hydroxylated monoclinic HfO2(-111), with 2.3 terminal OH and 2.3 bridging OH per nm², surface Hf atom (bonded to 6 O, and to Cl of the adsorbate; 2.0 Å below the adsorbate-free surface's top heavy atom; one of 3 alike) beside the adsorbed product of the step O-H* + MoOCl4 → O-MoOCl3* + HCl, coverage 0.76 per nm²
functional: r²SCAN ΔSCF on r²SCAN+rVV10 geometries
remark: its lab check passed, but had no case like this; its calibration, in a metal, may not carry over; the product may have lower forms; less sure for a transition metal in a compound
Hf 4f7/2 core-level binding energy (CLBE, from the surface's pre-adsorption vacuum level, aligned to one measured peak): 21.56 eV